compound  method  transition-state Al–F bond length for the bond being broken [angstrom]  magnitude of the imaginary frequency at the transition state in the rigid-slab approximation [cm^-1]  net Bader charge of the adsorbate at the transition state [e]  zero-point energy correction to the forward activation energy [eV]
*AlF2 → *AlF + *F over Pt(111)  rev-vdW-DF2  4.25  44  0.78  -0.02